DFT results

According to r²SCAN+U, cubic Mg6FeO8 in No. 225 has a B/G of 1.37, a vl of 8.97 km s⁻¹, a speed of sound (transverse waves) of 5.46 km s⁻¹, a mean sound velocity vm of 6.03 km s⁻¹, a TD of 841 K and a minimum lattice thermal conductivity of 2.4 W/(m·K).

According to r2SCAN, tetragonal SrPdF4 in No. 140 has a B/G of 3.04, a vl of 4.61 km s⁻¹, a speed of sound (transverse waves) of 2.21 km s⁻¹, a mean sound velocity vm of 2.48 km s⁻¹, a TD of 299 K and a minimum lattice thermal conductivity of 0.82 W/(m·K).

According to r2SCAN, tetragonal Mg2SnSiP4 in No. 82 has a B/G of 2.10, a vl of 6.30 km s⁻¹, a speed of sound (transverse waves) of 3.40 km s⁻¹, a mean sound velocity vm of 3.79 km s⁻¹, a TD of 398 K and a minimum lattice thermal conductivity of 0.90 W/(m·K).

At the r2SCAN level, tetragonal FePd9Al2 in No. 123 (remark: metallic, and in good metals electrons carry most of the heat) shows a B/G of 3.21, a vl of 5.04 km s⁻¹, a speed of sound (transverse waves) of 2.37 km s⁻¹, a mean sound velocity vm of 2.66 km s⁻¹, a TD of 326 K and a minimum lattice thermal conductivity of 0.92 W/(m·K).